a-SiO<sub>2</sub> with an OH site density of 4.1 sites/nm², reaction Ru(dmbd)(CO)3 → Ru(dmbd)(CO)2* + CO (Ru(dmbd)(CO)3 = tricarbonyl(2,3-dimethylbutadiene)ruthenium) at a full inhibitor layer of (dimethylamino)trimethylsilane (bound by SiMe3(NMe2) + H* → SiC3H9* + C2H7N; 2.8 per nm²), less one molecule per cell,, 1.45 nm² supercell, gas pressure 10 Pa | transition-state theory on HSE06-D3(BJ)//r2SCAN+rVV10 (remark: not checked against measurements; a spectator ligand has slipped on or left its metal; from a constrained structure, not a true saddle; one patch of a glass that a learned potential made; the constraint may raise the top; the slab has a lower form; the true top may be higher; with estimated vibrations) | log10 of the net turnover frequency in s⁻¹ at 150 °C, neglecting competing reactions -30.3 | log10 of the net turnover frequency in s⁻¹ at 250 °C, neglecting competing reactions -25.2 | log10 of the net turnover frequency in s⁻¹ at 350 °C, neglecting competing reactions -21.7
amorphous Si2N2O with 1.7 NH2, 3.4 OH and 3.4 NH per nm², reaction O-H* + AsH3 → O-AsH2* + H2, 1.18 nm² cell, gas at 10 Pa | transition-state theory on optB88-vdW//r2SCAN+rVV10 (remark: r2SCAN+rVV10 missed its lab check on sticking probabilities; its edge-sharing tetrahedra may be unusually reactive; one patch of a glass that a learned potential made; the slab has a lower form; with estimated vibrations) | log10 of the net turnover frequency in s⁻¹ at 150 °C, neglecting competing reactions -22.9 | log10 of the net turnover frequency in s⁻¹ at 250 °C, neglecting competing reactions -18.4 | log10 of the net turnover frequency in s⁻¹ at 350 °C, neglecting competing reactions -15.2 | log10 of the net turnover frequency in s⁻¹ at 450 °C, neglecting competing reactions -13.0
Si(100)-(2×1), with one Cl on each dimer atom, reaction Cl* + B2H6 → H* + B2H5Cl, 1.18 nm² cell, gas at 10 Pa | transition-state theory on rev-vdW-DF2//r2SCAN+rVV10 (remark: this method missed its lab check on sticking probabilities) | log10 of the net turnover frequency in s⁻¹ at 150 °C, neglecting competing reactions -17.8 | log10 of the net turnover frequency in s⁻¹ at 250 °C, neglecting competing reactions -14.2 | log10 of the net turnover frequency in s⁻¹ at 350 °C, neglecting competing reactions -11.7 | log10 of the net turnover frequency in s⁻¹ at 450 °C, neglecting competing reactions -9.8
wurtzite CoO(0001) with 5.7 bridging OH per nm² (a model of cobalt's native oxide), reaction [C2H3O2]* + Ru(tmm)(CO)3 → [C2H3O2]Ru(tmm)(CO)2* + CO (Ru(tmm)(CO)3 = tricarbonyl(trimethylenemethane)ruthenium) at a full inhibitor layer of acetic acid (bound by AcOH + OH* → C2H3O2* + H2O; 5.7 per nm²), 1.40 nm² cell, gas at 10 Pa | transition-state theory on HSE06-D3(BJ)//r2SCAN+rVV10 (remark: not checked against measurements; an unconfirmed saddle; with estimated vibrations) | log10 of the net turnover frequency in s⁻¹ at 150 °C, neglecting competing reactions -23.1 | log10 of the net turnover frequency in s⁻¹ at 250 °C, neglecting competing reactions -18.9 | log10 of the net turnover frequency in s⁻¹ at 350 °C, neglecting competing reactions -15.9